First-principles data

| Crystal | Case | Functional | Remark | Infrared intensity (per cell, field normal to the surface) [km/mol] |
|---|---|---|---|---|
| a-SiO2 (4.1 OH/nm²) | band of the bend of OH bonded to Si (one mode per cell) at the reacting site after the step O-H* + O-Si(nPr)Cl2* → (O)2Si(nPr)Cl* + HCl (earlier: Si(nPr)Cl3 binds at O-H and loses Cl as HCl), simulation cell of 1.5 nm² | r2SCAN+rVV10 | not checked against measurements; one small patch, and a learned potential made the glass; the product may have lower forms | 18 |
| Si (001) (2×1 phase, H-capped elsewhere) | band of the antisymmetric Si-C stretch of C bonded to four Si (mixed with the Si-Cl stretch of Cl bonded to Si; the lower in wavenumber of 2 such; one mode per cell) at the reacting site after the step SiH2Cl2(g) → SiH2Cl* + Cl* (at the two atoms of one dimer (bare Si and bare C)), simulation cell of 2.4 nm² | PBEsol | not checked against measurements; the product may have lower forms | 28 |
| a-InGaZnO4 (6.9 OH/nm²) | band of the antisymmetric deformation of CH3 bonded to Si (4 modes per cell) at the reacting site after the step O-H* + O-SiMe2(NMe2)* → (O)2SiMe2* + HNMe2 (earlier: SiMe2(NMe2)2 binds at O-H and loses NMe2 as HNMe2), simulation cell of 1.2 nm² | r2SCAN+rVV10 | not checked against measurements; one small patch, and a learned potential made the glass; the product may have lower forms | 1.9 |
| β-Si3N4(0001) functionalized with NH2 at 6.0/nm² and NH at 6.0/nm² | band of the rock of NH2 bonded to Hf and N (mixed with the twist of NH2 bonded to Hf and N; one mode per cell) at the reacting site after the step N-HfCl3* + N2H4 → N-HfCl2(NHNH2)* + HCl (earlier: HfCl4 binds at N-H and loses Cl as HCl), simulation cell of 1.5 nm² | rev-vdW-DF2 | not checked against measurements; the product may have lower forms; less sure, as it couples to atoms that were held | 0.2 |
| pristine Ir(111) | band of the Ir-F stretch of F bonded to Ir (mixed with the skeletal bend at B bonded to two F and Ir; one mode per cell) at the reacting site before the step F* + BF2* → BF3 (earlier: BF3 dissociates at its bond to F), simulation cell of 1.0 nm² | r2SCAN+rVV10 | not checked against measurements | 3.7 |
| pristine Mo(110) | band of the C-H stretch of CH3 bonded to N (the lower in wavenumber of 2 such; one mode per cell) at the reacting site after the step SiMe3(NMe2) → SiMe3* + NMe2*, simulation cell of 1.1 nm² | r2SCAN+rVV10 | not checked against measurements; the product may have lower forms | 1.9 |
| (2×1)-reconstructed Ge(100) surface with each dimer capped by one SH and one H and all SH on the same side of the row | band of the umbrella of CH3 bonded to N (6 modes per cell) at the reacting site after the step S-H* + Hf(NMe2)4 → S-Hf(NMe2)3* + HNMe2, simulation cell of 1.3 nm² | rev-vdW-DF2 | not checked against measurements; the product may have lower forms | 5.5 |
| pristine Ru(0001) | band of the symmetric Si-C stretch of CH3 bonded to Ru and Si (one mode per cell) at the reacting site after the step SiHMe3 → SiMe3* + H*, simulation cell of 1.0 nm² | PBEsol | not checked against measurements; the product may have lower forms | 0.4 |